Simulation summary

tetragonal F5 Pd1 Rb3 [P4/mbm, #127], oxygen incorporated on the fluorine sublattice (O_F) (next to 4 Rb), 1 in 20 by LDA → computed largest gap near EF 0.991 eV, computed energy of the lowest unoccupied state relative to the highest occupied state 0.000 eV
orthorhombic Al1 Cu1 Ti2 [Pmmm, #47], neutral titanium-on-copper antisite (Ti_Cu), 32-atom cell, from the pure elements by SevenNet-l3i5 (machine-learned potential) → defect formation enthalpy ΔHf 0.1 eV
triclinic Be1 Ge2 Mg1 P3 Sb1 [P1, #1] by r2SCAN-L → harmonic mean of the directional hole effective masses 0.276 m_0
CoNi3Cu2 [P4mm], (110) surface, 3.5 Å film by r2SCAN → average distance from each atom to its closest neighbor 2.369 angstrom, distance between the top and bottom atomic planes of the slab 1.769 angstrom, shortest interatomic distance 2.322 angstrom
tetragonal Cu1 Pt5 W4(1 1 0) surface [P4/mmm, #123], 7.7 Å film by r2SCAN → vacuum work function 4.9 eV
tetragonal B2 Mo2 Ta1(1 0 0) surface [P4/mbm, #127], 12.1 Å film by PBEsol → E_surf 3.3 J/m²
trigonal Cr2 Mo1 N4 Nb1(11-20) surface [P3m1, #156], 4.2 Å film by HSE06 → computed band gap 0.0 eV
tetragonal Al2 Hf1 Ti1 [P4/mmm, #123], neutral hydrogen interstitial (H_i), 32-atom cell, from the pure elements by HSE06 (remark: doubtful: it includes the strain energy of another functional's geometry) → defect formation enthalpy ΔHf 0.0 eV
tetragonal Al9 Hf2 Sc1 [P4/mmm, #123], neutral boron interstitial (B_i), 24-atom cell by HSE03 → near-Fermi-level density of states (DOS, window half-width ≈ 0.4 eV) 0.325 states/eV per atom
tetragonal Ag1 Ca1 Cu1 Si2(1 0 0) surface [I-4m2, #119], 8.2 Å film by SCAN+rVV10 → near-Fermi-level density of states (DOS, window half-width ≈ 0.2 eV) 0.326 states/eV per atom
CdHg2Zn2Te5 [C2] by r2SCAN+D4 → V/N 32 Å³/atom
tetragonal As1 Ge1 Ni1 Zr1 [P4/nmm, #129] by r2SCAN → V/N 16 Å³/atom
CdZn3Se3Te [P3m1], (11-20) surface, 4.1 Å film by PBEsol → computed minimum direct band gap 2.585 eV
rhombohedral Al5 As2 P1 Sb2 [R3m, #160], neutral antimony-on-arsenic antisite (Sb_As) (site 1 of 2), 70-atom cell, from the pure elements by PBEsol+D3(BJ) (remark: doubtful: it includes the strain energy of another functional's geometry) → defect formation enthalpy ΔHf 0.5 eV
Ge9C [Cm], (010) surface, 7.7 Å film by r2SCAN → average distance from each atom to its closest neighbor 2.247 angstrom, distance between the top and bottom atomic planes of the slab 6.875 angstrom, shortest interatomic distance 1.882 angstrom
RhSeI [P21/m], sheet, 2 layers by HSE06+D3 → IP 5.7 eV
orthorhombic Ga1 La2 Ni2(1 0 0) surface [Cmmm, #65], 5.9 Å film by PET-OMat-S (machine-learned potential) → E_surf 1.0 J/m²
Rh4NiAuGa2 [P4/mmm], Al substituting for Ga (next to 4 Ni and 8 Rh), 1 in 8 by r2SCAN → near-Fermi-level density of states (DOS, window half-width ≈ 0.4 eV) 0.803 states/eV per atom, near-EF spin polarization -14.88 %, total magnetic moment per cell 8.643 μB, largest on-site spin moment 1.000 μB
triclinic Na4 O4 Ti1 [P-1, #2], neutral oxygen self-interstitial (O_i), 36-atom cell by r2SCAN → displacement d_max of the most displaced host atom 0.173 angstrom
tetragonal Br1 Cl4 Cs2 Ge1 I1 [I4mm, #107] by PBEsol → formation energy -1.4 eV atom⁻¹
Hf4TiSSe9 [Cm] by r2SCAN+D3(BJ) → V/N 24 Å³/atom
tetragonal Ca4 In5 Y1(1 1 0) surface [P4/mmm, #123], 10.7 Å film by r2SCAN+D3(BJ)+SOC (remark: doubtful: it includes the strain energy of another functional's geometry) → E_surf 0.9 J/m²
orthorhombic Cu2 Hg1 S2 Sn1 Te2 [Fmm2, #42], zinc incorporated on the mercury sublattice (Zn_Hg), 1 in 4 by HSE06 → near-Fermi-level density of states (DOS, window half-width ≈ 0.4 eV) 0.029 states/eV per atom
CsAuTe [Pmma], (001) surface, 7.3 Å film by r2SCAN → E_surf 0.1 J/m²